Simulation summary

formula	space group	system	theory	density of states within about 0.4 eV of the Fermi energy [states/eV per atom]
monoclinic CoPtSi2	Pm	external pressure of 6 GPa	PBEsol	0.245